{"compound": "PbSr3Se4", "space_group": "I4/mmm, #139", "method": "r²SCAN+rVV10", "m*_DOS,e [m_e]": 0.56, "m*_e along the lightest axis [m_e]": 0.17, "maximum directional electron effective mass [m_e]": 1.95, "energy of the next band above the CBM at the same k-point, relative to the CBM [eV]": 0.26, "m*_DOS,h [m_e]": 1.03, "effective hole mass m_h* along the direction of smallest mass [m_e]": 0.19}
{"compound": "TlOBr", "space_group": "C2/m, #12", "method": "r²SCAN+rVV10", "m*_DOS,e [m_e]": 0.184, "m*_e along the lightest axis [m_e]": 0.169, "maximum directional electron effective mass [m_e]": 0.227, "energy of the next band above the CBM at the same k-point, relative to the CBM [eV]": 1.82, "m*_DOS,h [m_e]": 12.545, "effective hole mass m_h* along the direction of smallest mass [m_e]": 2.01}
{"compound": "ZrSnO4", "space_group": "Pmn21", "method": "r²SCAN+rVV10", "m*_DOS,e [m_e]": 0.43, "m*_e along the lightest axis [m_e]": 0.37, "maximum directional electron effective mass [m_e]": 0.56, "energy of the next band above the CBM at the same k-point, relative to the CBM [eV]": 1.27, "m*_DOS,h [m_e]": 1.74, "effective hole mass m_h* along the direction of smallest mass [m_e]": 1.66}
{"compound": "FeLaO4", "space_group": "I4_1/amd, #141", "method": "r²SCAN+U", "m*_DOS,e [m_e]": 3.46, "minimum energy separation to the next conduction band for states near the CBM [eV]": 0.00, "m*_e along the lightest axis [m_e]": 2.04, "maximum directional electron effective mass [m_e]": 3.23, "energy of the next band above the CBM at the same k-point, relative to the CBM [eV]": 0.00, "m*_DOS,h [m_e]": 1.11}
{"compound": "Sn3ZnCuP5", "space_group": "P1, #1", "method": "r²SCAN+rVV10", "m*_DOS,e [m_e]": 0.07, "m*_e along the lightest axis [m_e]": 0.07, "maximum directional electron effective mass [m_e]": 0.08, "energy of the next band above the CBM at the same k-point, relative to the CBM [eV]": 2.01, "m*_DOS,h [m_e]": 0.60, "effective hole mass m_h* along the direction of smallest mass [m_e]": 0.18}
{"compound": "Tl6Si2O7", "space_group": "R-3, #148", "method": "r²SCAN", "m*_DOS,e [m_e]": 0.73, "m*_e along the lightest axis [m_e]": 0.52, "maximum directional electron effective mass [m_e]": 1.49, "energy of the next band above the CBM at the same k-point, relative to the CBM [eV]": 0.59, "m*_DOS,h [m_e]": 6.09, "effective hole mass m_h* along the direction of smallest mass [m_e]": 2.44}
{"compound": "ThGeTe4", "space_group": "Cmc2_1, #36", "method": "r²SCAN+D4", "m*_DOS,e [m_e]": 0.52, "minimum energy separation to the next conduction band for states near the CBM [eV]": 0.00, "m*_e along the lightest axis [m_e]": 0.29, "maximum directional electron effective mass [m_e]": 0.75, "energy of the next band above the CBM at the same k-point, relative to the CBM [eV]": 0.10, "m*_DOS,h [m_e]": 1.63}
{"compound": "BiTlCs2I6", "space_group": "R-3, #148", "method": "r²SCAN+rVV10", "m*_DOS,e [m_e]": 0.94, "m*_e along the lightest axis [m_e]": 0.41, "maximum directional electron effective mass [m_e]": 0.46, "energy of the next band above the CBM at the same k-point, relative to the CBM [eV]": 0.00, "m*_DOS,h [m_e]": 0.26, "effective hole mass m_h* along the direction of smallest mass [m_e]": 0.25}
{"compound": "GeTe", "space_group": "Pnma, #62", "method": "r²SCAN+D4", "m*_DOS,e [m_e]": 0.82, "minimum energy separation to the next conduction band for states near the CBM [eV]": 1.27, "m*_e along the lightest axis [m_e]": 0.09, "maximum directional electron effective mass [m_e]": 2.00, "energy of the next band above the CBM at the same k-point, relative to the CBM [eV]": 1.93, "m*_DOS,h [m_e]": 0.57}
{"compound": "Cd3Sb2S4Br4", "space_group": "C2/m, #12", "method": "r²SCAN+D4", "m*_DOS,e [m_e]": 0.96, "minimum energy separation to the next conduction band for states near the CBM [eV]": 0.53, "m*_e along the lightest axis [m_e]": 0.24, "maximum directional electron effective mass [m_e]": 7.52, "energy of the next band above the CBM at the same k-point, relative to the CBM [eV]": 0.78, "m*_DOS,h [m_e]": 5.60}
{"compound": "Ni3Rb2Se4", "space_group": "Fmmm, #69", "method": "r²SCAN+rVV10", "m*_DOS,e [m_e]": 1.95, "m*_e along the lightest axis [m_e]": 0.69, "maximum directional electron effective mass [m_e]": 1.85, "energy of the next band above the CBM at the same k-point, relative to the CBM [eV]": 0.68, "m*_DOS,h [m_e]": 3.65, "effective hole mass m_h* along the direction of smallest mass [m_e]": 0.99}
{"compound": "TeO3", "space_group": "Fd-3m", "method": "r²SCAN", "m*_DOS,e [m_e]": 0.28, "m*_e along the lightest axis [m_e]": 0.29, "maximum directional electron effective mass [m_e]": 0.29, "m*_DOS,h [m_e]": 12.75, "effective hole mass m_h* along the direction of smallest mass [m_e]": 3.49, "hole effective mass in the heaviest direction [m_e]": 3.49}
{"compound": "cubic TaNaO3", "method": "r²SCAN+rVV10", "m*_DOS,e [m_e]": 2.092, "m*_e along the lightest axis [m_e]": 0.45, "maximum directional electron effective mass [m_e]": 0.45, "energy of the next band above the CBM at the same k-point, relative to the CBM [eV]": 0.00, "m*_DOS,h [m_e]": 9.148, "effective hole mass m_h* along the direction of smallest mass [m_e]": 1.932}
{"compound": "Sb2AsO8P", "space_group": "P-1, #2", "method": "r²SCAN", "m*_DOS,e [m_e]": 2.69, "m*_e along the lightest axis [m_e]": 1.42, "maximum directional electron effective mass [m_e]": 2.71, "energy of the next band above the CBM at the same k-point, relative to the CBM [eV]": 0.15, "m*_DOS,h [m_e]": 2.09, "effective hole mass m_h* along the direction of smallest mass [m_e]": 0.65}
{"compound": "V2ZrK2O8", "space_group": "P-3, #147", "method": "r²SCAN", "m*_DOS,e [m_e]": 4.72, "m*_e along the lightest axis [m_e]": 1.70, "maximum directional electron effective mass [m_e]": 22.52, "energy of the next band above the CBM at the same k-point, relative to the CBM [eV]": 0.00, "m*_DOS,h [m_e]": 20.69, "effective hole mass m_h* along the direction of smallest mass [m_e]": 10.91}
{"compound": "AlCuCl4", "space_group": "P-42c, #112", "method": "r²SCAN", "m*_DOS,e [m_e]": 0.41, "lightest-direction m_e* (r2SCAN) [m_e]": 0.40, "maximum directional electron effective mass [m_e]": 0.43, "energy of the next band above the CBM at the same k-point, relative to the CBM [eV]": 1.37, "m*_DOS,h [m_e]": 8.39, "effective hole mass m_h* along the direction of smallest mass [m_e]": 11.26}
{"compound": "AlAgSeS", "space_group": "P3m1, #156", "method": "r²SCAN", "m*_DOS,e [m_e]": 1.40, "m*_e along the lightest axis [m_e]": 0.29, "maximum directional electron effective mass [m_e]": 0.78, "energy of the next band above the CBM at the same k-point, relative to the CBM [eV]": 2.36, "m*_DOS,h [m_e]": 4.55, "effective hole mass m_h* along the direction of smallest mass [m_e]": 1.16}
{"compound": "ordered MnSe0.75S0.25", "space_group": "Pmm2, #25", "method": "r²SCAN+rVV10", "m*_DOS,e [m_e]": 2.24, "m*_e along the lightest axis [m_e]": 0.62, "maximum directional electron effective mass [m_e]": 2.62, "energy of the next band above the CBM at the same k-point, relative to the CBM [eV]": 0.00, "m*_DOS,h [m_e]": 0.63, "effective hole mass m_h* along the direction of smallest mass [m_e]": 0.32}
{"compound": "BiOAt", "space_group": "P4/nmm, #129", "method": "r²SCAN+rVV10", "m*_DOS,e [m_e]": 0.47, "m*_e along the lightest axis [m_e]": 0.15, "maximum directional electron effective mass [m_e]": 3.13, "energy of the next band above the CBM at the same k-point, relative to the CBM [eV]": 1.27, "m*_DOS,h [m_e]": 3.03, "effective hole mass m_h* along the direction of smallest mass [m_e]": 0.36}
{"compound": "YLi3N2", "space_group": "P-3m1, #164", "method": "r²SCAN", "m*_DOS,e [m_e]": 1.24, "m*_e along the lightest axis [m_e]": 0.44, "maximum directional electron effective mass [m_e]": 0.74, "energy of the next band above the CBM at the same k-point, relative to the CBM [eV]": 4.01, "m*_DOS,h [m_e]": 2.20, "effective hole mass m_h* along the direction of smallest mass [m_e]": 0.41}
{"compound": "AuFeSe2", "space_group": "I-42d, #122", "method": "r²SCAN", "m*_DOS,e [m_e]": 1.80, "m*_e along the lightest axis [m_e]": 0.95, "maximum directional electron effective mass [m_e]": 5.38, "energy of the next band above the CBM at the same k-point, relative to the CBM [eV]": 0.64, "m*_DOS,h [m_e]": 1.65, "effective hole mass m_h* along the direction of smallest mass [m_e]": 0.61}
{"compound": "CuI", "space_group": "P3m1, #156", "lab value": "CuI (F-43m): electron mass 0.33 m_e (from emission band temperature shift, exciton-electron collision emission)", "method": "r²SCAN+D4", "m*_DOS,e [m_e]": 0.26, "minimum energy separation to the next conduction band for states near the CBM [eV]": 0.64, "m*_e along the lightest axis [m_e]": 0.19, "maximum directional electron effective mass [m_e]": 0.31, "energy of the next band above the CBM at the same k-point, relative to the CBM [eV]": 1.02, "m*_DOS,h [m_e]": 3.64}
{"compound": "MnLiP", "space_group": "R-3m, #166", "method": "r²SCAN", "m*_DOS,e [m_e]": 2.97, "m*_e along the lightest axis [m_e]": 1.02, "maximum directional electron effective mass [m_e]": 2.69, "energy of the next band above the CBM at the same k-point, relative to the CBM [eV]": 0.43, "m*_DOS,h [m_e]": 2.82, "effective hole mass m_h* along the direction of smallest mass [m_e]": 1.21}
{"compound": "BaSnV2O8", "space_group": "C2/m", "method": "r²SCAN", "m*_DOS,e [m_e]": 7.36, "m*_e along the lightest axis [m_e]": 1.39, "energy of the next band above the CBM at the same k-point, relative to the CBM [eV]": 0.54, "m*_DOS,h [m_e]": 3.63, "effective hole mass m_h* along the direction of smallest mass [m_e]": 1.29, "hole effective mass in the heaviest direction [m_e]": 10.33}